With DFT (r2SCAN), we obtain for Li4ZnTi8V4N17 [#87] a formation energy per atom of -1.41 eV atom⁻¹.

With r2SCAN+rVV10, we obtain for Y2ZrGeTe6 [#5] a formation energy per atom of -1.12 eV atom⁻¹.

With r2SCAN+rVV10, we obtain for Ca2RuO5 [#14] a formation energy per atom of -2.24 eV atom⁻¹.

With DFT (r2SCAN), we obtain for TiNbFe2Ru2Sn2 [#115] a formation energy per atom of -0.25 eV atom⁻¹.

With DFT (r2SCAN), we obtain for Ag3ScGeO5 [#166] a formation energy per atom of -1.41 eV atom⁻¹.

Calculations on MgB2C3 [#15] with DFT (r2SCAN) yield a formation energy per atom of -0.12 eV atom⁻¹.

With DFT (r2SCAN), we obtain for MgBeO2 [P3m1] a formation energy per atom of -2.76 eV atom⁻¹.

As measured, ZnO (P63mc) has a formation enthalpy of -350.5 kJ/mol (hexagonal, 298 K). Calculations on wurtzite ZnO [P63mc] with DFT (r2SCAN) yield a formation energy per atom of -1.64 eV atom⁻¹.

Calculations on BiHg3SeS3Br [#198] with r2SCAN+rVV10 yield a formation energy per atom of -0.23 eV atom⁻¹.

With DFT (r2SCAN), we obtain for alpha′-FeCo a formation energy per atom of -0.22 eV atom⁻¹.

In the lab, Fe2SiO4 (Fd-3m) shows a formation enthalpy of -350 kcal/mol (spinel, 298 K). With r2SCAN+U, we obtain for γ-Fe2SiO4 [#227] a formation energy per atom of -2.19 eV atom⁻¹.

With DFT (r2SCAN), we obtain for SnSi6 [#12] a formation energy per atom of 0.04 eV atom⁻¹.

Calculations on Hg4SiO4 [P-1] with r2SCAN+rVV10 yield a formation energy per atom of -1.23 eV atom⁻¹.

With DFT (r2SCAN), we obtain for RuGe2 [#12] a formation energy per atom of -0.23 eV atom⁻¹.

With r2SCAN+rVV10, we obtain for C16TeS2 [#2] a formation energy per atom of 0.03 eV atom⁻¹.

With DFT (r2SCAN), we obtain for Ga3ZrO6 [Pnnm] a formation energy per atom of -2.35 eV atom⁻¹.

Calculations on Ca2Fe2TaN5 [#113] with DFT (r2SCAN) yield a formation energy per atom of -0.79 eV atom⁻¹.

With hybrid DFT (HSE06), we obtain for B2SO6 [#72] a formation energy per atom of -1.86 eV atom⁻¹.

Calculations on Y2Ni2S5 [#143] with r2SCAN+rVV10 yield a formation energy per atom of -1.51 eV atom⁻¹.

Calculations on ScNbO3 [#1] with DFT (r2SCAN) yield a formation energy per atom of -3.25 eV atom⁻¹.

With DFT (r2SCAN), we obtain for SrBe3O4 [P-62c] a formation energy per atom of -2.99 eV atom⁻¹.

With DFT (r2SCAN), we obtain for CuIrO2 [#2] a formation energy per atom of -0.62 eV atom⁻¹.

With DFT (r2SCAN), we obtain for Ca2YSe [P4/nmm] a formation energy per atom of -0.99 eV atom⁻¹.

In the lab, FeS (troilite, P-62c) shows a formation enthalpy of -24.2 kcal/mol (298 K). With DFT (r2SCAN), we obtain for FeS [P2/c] a formation energy per atom of -0.52 eV atom⁻¹.